Calculated properties

| Compound | Space group | Functional | Result |
|---|---|---|---|
| C10H12Se4 | P21/c, no. 14 | r2SCAN+rVV10 | hole mass (along b) 2.9 m_e; hole mass (at 7° from the normal to the ab plane) 3.9 m_e; hole mass (at 7° from a) 15 m_e |
| Mg7In12Ga | R-3, no. 148 | r²SCAN | electrons per atom (filled shells, Ga 4p) 2.6; band centre from the Fermi level (filled shells, Ga 4p) -2.92 eV |
| ZrPtAu | Cmcm | r²SCAN | elastic constant (C44) 61.2 GPa; elastic constant (C55) 34.7 GPa; elastic constant (C66) 71.1 GPa |
| Zr2MnNi3 | P63/mmc, no. 194 | r²SCAN | quadrupole coupling size (Mn) 25.9 MHz; highest NQR line (Mn) 7.76 MHz; field gradient Vzz (Ni) 1.26 ×10²¹ V/m²; field gradient's asymmetry (Ni) 0.83; quadrupole coupling size (Ni) 4.92 MHz; highest NQR line (Ni) 2.73 MHz |